DFT results

* α-cristobalite SiO2(101) with 4.9 single silanols per nm², band of the symmetric C-H stretch of CH2 bonded to C and N (the higher in wavenumber of 2 such; one mode per cell) at the reacting site after the step O-H* + Hf(NEtMe)4 → O-Hf(NEtMe)3* + HNEtMe, 1.6 nm² cell: r²SCAN+rVV10 (remark: such values missed their lab check in r2SCAN+rVV10; the product may have lower forms) harm. freq. 2968 1/cm, anharmonic frequency (Morse estimate) 2832 1/cm, harmonic frequency ω of the deuterated analog (D for H) 2160 1/cm
* elemental silicon (Si), C in an interstitial position neighboring H in an interstitial position, charge 0, C1 symmetry, local vibrational mode: the 7th highest of 7, mostly of atoms other than the defect's H and C: r²SCAN harm. freq. 534 1/cm, harmonic frequency with ¹³C substituted for ¹²C at the defect C atom 533 1/cm
* (0001) face of beta-Si$_3$N$_4$ carrying 6.0 NH$_2$ sites and 6.0 NH sites per nm², band of the bend of NH bonded to two Si (mixed with the antisymmetric Si-N stretch of NH bonded to two Si; the 2nd highest in wavenumber of 3 such; one mode per cell) at the reacting site after the step Mo(CO)6 → Mo(CO)5* + CO, simulation cell of 1.5 nm²: GGA-PBEsol (remark: such values missed their lab check in r2SCAN+rVV10; the product may have lower forms) harm. freq. 1127 1/cm
* hydroxylated monoclinic HfO$_2$($\bar{1}$11) slab carrying 2.3 bridging and 2.3 terminal OH groups per square nanometer, band of the rock of CH3 bonded to Si (the highest in wavenumber of 3 such; 3 modes per cell) at the reacting site after the step O-H* + SiMe3(NMe2) → O-SiMe3* + HNMe2, simulation cell of 1.3 nm²: GGA-PBEsol (remark: such values missed their lab check in r2SCAN+rVV10; the product may have lower forms) intensity-weighted harmonic frequency ΣI_iω_i/ΣI_i 818 1/cm